[hybrid DFT (HSE06)] orthorhombic Y2GaSi2 in Immm (remark: doubtful: it includes the strain energy of another functional's geometry): heat of formation = -0.79 eV per atom
[DFT (r2SCAN)] cubic Ta2Co6B in Fm-3m: heat of formation = -0.18 eV per atom
[TM] tetragonal Co3RuNi2Ga6 in I4mm (remark: doubtful: it includes the strain energy of another functional's geometry): heat of formation = -0.41 eV per atom
[r2SCAN+D3(BJ)] tetragonal CuIn2AsS2 in I-4m2: heat of formation = -0.55 eV per atom
[vdW-DF3-opt1] tetragonal K2AuBr4 in P4/mmm: heat of formation = -1.32 eV per atom
[SevenNet-l3i5 (machine-learned potential)] orthorhombic NbNiPt in Pmmn: heat of formation = -0.51 eV per atom
[DFT (r2SCAN)] hexagonal Ti2Ge in P63/mmc: heat of formation = -0.62 eV per atom
[DFT (PBEsol)] monoclinic LaBiO2Se in P21/m: heat of formation = -2.05 eV per atom
[DFT (PBEsol)] orthorhombic Al3As2Sb in Pmn21: heat of formation = -0.31 eV per atom
[hybrid DFT (HSE06)] orthorhombic Mo6Ag in Fmmm (remark: doubtful: it includes the strain energy of another functional's geometry): heat of formation = 0.17 eV per atom
[rev-vdW-DF2] monoclinic Pt3Sn2SeS9 in Cm, ultrathin sheet, layer count 1: heat of formation = -0.42 eV per atom
[GAM] Mg4Ag2Au4InHg in P2/m: heat of formation = -0.19 eV per atom